Simulation summary

rMS-RPBEl gives the (110) surface of AlY8 (space group No. 139) (7.4 Å film) (remark: doubtful: it includes the strain energy of another functional's geometry) a surface formation energy of 0.99 J/m².